* H-terminated Si(111) with one H per top-layer Si atom, etch step I(g) → I (on its neighbour Si), with the surface's Si-Si parted (the first reaction of I• near the Si-Si back bond of (*Si)SiI3; once the site has reacted with 2 HI), surface unit cell of 1.15 nm²: r2SCAN+rVV10 (remark: its electronic state is in doubt; the saddle may be that of another motion) r(Si-I) at the TS, bond formed 3.54 angstrom, lower bound on the magnitude of the transition-state imaginary frequency 29 1/cm